First-principles data

Calculations on tetragonal Al2VTi (P4/mmm, tetragonal) with r2SCAN yield a lattice constant a of 2.735 Å, a lattice constant c of 8.035 Å, a density of 4.222 g/cm³, a mean distance to the nearest neighbour of 2.732 Å and a shortest distance between two atoms of 2.731 Å.

Calculations on orthorhombic TiHf2SiO8 (Cmm2, orthorhombic) with r2SCAN yield a lattice constant a of 6.481 Å, a lattice constant b of 6.531 Å and a lattice constant c of 6.058 Å.

Calculations on a Ta dopant on a Zr site in tetragonal InIr2Zr (P4/mmm, tetragonal) (site fraction 1/8) with r2SCAN yield a lattice constant a of 4.310 Å, a lattice constant c of 3.674 Å, a mean distance from the doped site to its 12 nearest neighbours of 2.862 Å and a change in volume per atom of -0.473 %.

With r2SCAN, we obtain for Sn substituting for Cu in CuAlTe2 (I-42d) (1 in 10) a lattice constant a of 6.113 Å, a lattice constant c of 12.11 Å, a mean distance from the doped site to its 4 nearest neighbours of 3.042 Å and a change in volume per atom of 3.269 %.

With r2SCAN, we obtain for tetragonal Cu2Ni9Cr (P4/mmm, tetragonal) a lattice constant a of 3.504 Å and a lattice constant c of 10.52 Å.

With r2SCAN, we obtain for a Cu dopant on a Zn site in tetragonal Zn2AgMgSe4 (I-42m, tetragonal) (site fraction 1/8) a lattice constant a of 5.670 Å, a lattice constant c of 12.07 Å, a mean distance from the doped site to its 4 nearest neighbours of 2.381 Å and a change in volume per atom of -0.548 %.

Calculations on tetragonal ZnCuTi6 (P4/mmm, tetragonal) with r2SCAN yield a lattice constant a of 3.977 Å and a lattice constant c of 7.970 Å.

Calculations on a P dopant on a S site in orthorhombic WNbSSe3 (Pmn21, orthorhombic) (site fraction 1/4) with r²SCAN+D3(BJ) yield a lattice constant a of 3.363 Å, a lattice constant b of 5.811 Å, a lattice constant c of 12.72 Å, a mean distance from the doped site to its 3 nearest neighbours of 2.412 Å and a change in volume per atom of 0.187 %.

Calculations on an Ag dopant on a Ni site in tetragonal Au6NiMg (P4/mmm, tetragonal) (site fraction 1/4) with PBEsol yield a lattice constant a of 5.680 Å, a lattice constant c of 4.045 Å, a mean distance from the doped site to its 12 nearest neighbours of 2.881 Å and a change in volume per atom of 1.185 %.

With PBEsol, we obtain for rhombohedral InCe3C (R-3m, rhombohedral) a lattice constant a of 6.942 Å and a lattice constant c of 8.500 Å.

With HSE06, we obtain for orthorhombic ordered Mg0.75Zn0.25S0.75Te0.25 (Pmm2, orthorhombic) a lattice constant a of 4.087 Å, a lattice constant b of 4.135 Å, a lattice constant c of 11.46 Å, a density of 3.103 g/cm³, a mean distance to the nearest neighbour of 2.469 Å and a mean distance from S to its 4 nearest neighbours of 2.455 Å.

Calculations on a C dopant on an O site in rhombohedral IrCa4O6 (R-3c, rhombohedral) (site fraction 1/24) with r2SCAN yield a lattice constant a of 9.314 Å, a lattice constant c of 11.22 Å, a mean distance from the doped site to its nearest neighbour of 1.728 Å and a change in volume per atom of 0.814 %.